First-principles data

crystal, symmetry, case, theory, remark, result
amorphous In-Zn oxide (In:Zn = 1:3), -, "In atom (bonded to 5 O; 2.20 Å from the defect) at an O vacancy (charge +2; the missing O was bonded to 2 In and 2 Zn; nearest metals In at 2.2 Å, Zn at 2.5 Å, Zn at 2.5 Å, In at 2.7 Å and In at 3.2 Å)", DFT (r2SCAN), "such values missed their lab check, which had only other elements; a learned potential made the glass", ¹¹⁵In NQCC (C_Q) 262 MHz; EFG asymmetry parameter η 0.67
bare TiN(100) surface, -, "C atom (bonded to 2 C and S) of intact adsorbed PhSH, coverage 0.86 per nm²", RPBE ΔSCF on r2SCAN+rVV10 geometries, not checked against measurements, "core-level C 1s binding-energy shift (relative to C bonded to 2 C and S in gaseous PhSH, after adding the adsorbate-free surface's work function) -2.79 eV"
rutile TiO2, P42/mnm, "F interstitial, with the pure elements as reservoirs", rev-vdW-DF2 with HSE06 band edges, a lower state may be missing; not checked against measurements, formation energy with the Fermi level at midgap -0.01 eV; favored charge state for the Fermi level at the gap center -1 e
H2O + Ge(SiH3)3(SiH2OH) → SiH2(OH)2 + GeH(SiH3)3 (in water), -, "undissociated molecules at 1 mol/L in pure water, no explicit solvent", r2SCAN-D4/SMD//B3LYP-D4, checked against only a few measurements, free energy of reaction ΔG_r (T = 25 °C) -85.0 kJ mol⁻¹
F occupying the oxygen site in amorphous 5:1:3 In-Ga-Zn oxide, -, "at an O site originally bonded to Ga at 1.92 Å, Zn at 2.14 Å, In at 2.26 Å, In at 2.28 Å", HISS, a learned potential made the glass; not checked against measurements; one site in one model, (+/-) transition level below the conduction band -0.42 eV
wurtzite-type Al0.67Sc0.33N with boron substituted on 8.33% of the cation sites, -, "(0001) film at +3% biaxial strain, one quasi-random Al28Sc16B4N48 cell", r2SCAN+rVV10, this method missed its lab check; functionals disagree widely, k_t^2 33.2 %
bare NiAl(110), -, "O atom (bonded to H and C, and to Al of the surface) of intact adsorbed iPrOH, coverage 1.08 per nm²", RPBE ΔSCF on r2SCAN+rVV10 geometries, "its lab check passed, but had no case like this", oxygen 1s electron binding energy below the Fermi level after calibration against a single experimental peak 533.59 eV
Pca2_1 HfO2 (110) slab in vacuum (8 cation layers), -, "polar axis c, in-plane lattice relaxed, with areas as cut, bare", one-shot HSE06 on r2SCAN+rVV10 orbitals and geometries, not checked against measurements, surface energy σ (mean of both faces) 1.65 J/m²; ΔE vs. bulk monoclinic (P21/c) 541.7 meV per cation; parent bulk phase energy with the monoclinic (P21/c) bulk set to zero 71.9 meV per cation
α-cristobalite SiO2(101) with 4.9 Q³ silanols/nm², -, "N atom (in C9H27N3Sn; bonded to 2 C and Sn) of reacted Sn(iPr)(NMe2)3 (turned into C9H27N3Sn (with H2 from the slab, on O)), coverage 0.61 per nm²", r2SCAN on r2SCAN+rVV10 geometries, other products may be lower, N Bader charge (ground state) -1.28 e; q_Bader(N) with the core hole (hole charge included) -1.19 e; Bader electrons gained by the adsorbate upon core-hole creation (overestimates the charge transfer) 0.09
CuAl2, I4/mcm, "Ti-H pair (Ti on Al's site and interstitial H), θ phase structure, 96-site supercell", RPBE on rescaled r2SCAN geometries, "not checked against measurements; the interaction reaches far, so further shells and periodic images may matter", binding energy E_b in the most energetically favorable arrangement identified (positive values indicate attraction) 0.124 eV
"InGaZnO4 (amorphous, low density, 5.53 g/cm³)", -, "Ga atom (bonded to 4 O; 3.27 Å from the defect) at an O vacancy holding one H (charge -1; as H on metal; the missing O was bonded to 1 Ga and 3 Zn; nearest metals Zn at 2.0 Å, Ga at 2.2 Å, Zn at 2.5 Å, Zn at 2.5 Å and Zn at 2.7 Å)", HSE06 on r2SCAN geometries, "such values missed their lab check; a learned potential made the glass; it may ionize in a larger cell; metals trap two of the electrons, and in HSE06 such forms are almost never as stable as charge +1", ⁷¹Ga QCC (C_Q) 7.0 MHz
"CoCp(CO)2 adsorbed on Si0.5Ge0.5(100)-(2×1), with one Cl on each dimer atom", -, "coverage 0.82 per nm², intact", rev-vdW-DF2//r2SCAN+rVV10, not checked against measurements; one random arrangement of the alloy, adsorbate binding energy E_b (more negative = stronger binding) -0.41 eV